Calculated properties

Compound & System & Functional & Remark & E_seg vs. slab center (negative favors segregation) [eV per La] \\
\hline
a free-standing (101) film of 6 cation layers cut from tetragonal (P42/nmc) HfO2 & indexed on a 3.6 × 3.6 × 5.2 Å cell, bare, doped with 1 La for Hf and 1 F for O per 45 Å² cell, dopants in the outermost cation layer & r2SCAN+rVV10 & this method missed its lab check; the doped film is only metastable; the doped film is only metastable with the dopants in the middle & -2.307 \\
a free-standing (100) film of 6 cation layers cut from polar orthorhombic (Pca21) Hf0.5Zr0.5O2 & polar axis c, Hf and Zr in alternate planes, 1×2 cell, bare, doped with 2 La for Hf and 1 O vacancy per 51 Å² cell, dopants in the second cation layer at the face with the lower vacuum level before doping & r2SCAN+rVV10 & this method missed its lab check; the doped film is only metastable with the dopants in the middle & -0.152 \\
freestanding (-111)-oriented monoclinic ZrO2 (P21/c) thin film with a thickness of 6 cation layers & bare, doped with 1 La for Zr and 1 interstitial H per 44 Å² cell, dopants in the outermost cation layer & r2SCAN on r2SCAN+rVV10 geometries & the same calculation in r2SCAN+rVV10 missed its lab check & -2.532 \\